At the PBE+D3(BJ) level, Mo4SSe7 (Cm, No. 8) (+0.8% [010] uniaxial strain) shows a lattice constant a of 25.91 Å, a lattice constant b of 3.288 Å, a lattice constant c of 5.637 Å, a density of 6.863 g/cm³, a mean distance to the nearest neighbour of 2.494 Å and a shortest distance from S to its first shell of neighbours of 2.400 Å. At the HSEsol level, InAl2As2Sb (P3m1, No. 156) shows a theoretical band gap of 1.02 eV. At the DFT-r2SCAN level, ilmenite-type MnGeO3 (R-3, No. 148) (-2.4% [0001] uniaxial strain) shows a lattice constant a of 5.045 Å, a lattice constant c of 14.02 Å, a density of 5.659 g/cm³, a mean distance to the nearest neighbour of 1.916 Å, a shortest distance from O to its first shell of neighbours of 1.876 Å and a longest distance from O to its first shell of neighbours of 2.076 Å. Experimentally, unstrained MnGeO3 (ilmenite, R-3) has a = 5.015, c = 14.331 Å. Experimentally, unstrained MnGeO3 (orthopyroxene, Pbca) has a density of 4.777 g/cm³ (calculated from lattice constants, X-ray diffraction). According to DFT-PBE, BaSrF2Cl2 (Imma) has a mean electron effective mass of 0.59 m_e. According to r²SCAN+rVV10, Pb4SSe3 (Pmm2, No. 25) has a hole mass (harmonic mean over directions) of 0.204 m_e. At the PET-OMat-S (machine-learned potential) level, MnBi (P63/mmc) (-0.75% biaxial strain in the (11-20) plane) shows an energy relative to the unstrained cell of 0.767 meV/atom and a mean in-plane stress, positive in tension of -0.689 GPa. According to PET-OMat-S (machine-learned potential), NbTiGe2 (Pmmm, No. 47) has a volume of 16.7 Å³/atom. At the BLYP level, TiMoRu3Ir3 (P4mm, No. 99) shows a theoretical band gap of 0.00 eV. At the RPBE level, rhombohedral GeSe (R3m) (remark: doubtful: it relaxed to a cell whose proportions differ from the given one's by over 8%) shows a shear modulus (Hill average) of 17.07 GPa, a Young's modulus (Hill average) of 41.47 GPa, an elastic constant C11 of 80.16 GPa, an elastic constant C12 of 22.40 GPa and an elastic constant C13 of 15.52 GPa. At the DFT-PBE level, Ti3Co2Ni2Si5 (Pmm2, No. 25) shows a formation energy of -0.56 eV/atom. According to MEAM (force field), FePd (P63/mmc) (+2% biaxial strain in the (0001) plane) has a volume of 13.9 Å³/atom. According to DFT-PBEsol, D019 Ti3Al has a lattice constant a of 5.683 Å, a lattice constant c of 4.601 Å, a density of 4.402 g/cm³, a mean distance to the nearest neighbour of 2.793 Å, a shortest distance from Ti to its first shell of neighbours of 2.788 Å and a longest distance from Ti to its first shell of neighbours of 2.894 Å. When it is measured, a = 5.78, c = 4.647 Å (α2 (D0_19)) and the density is 4.2 g/cm³.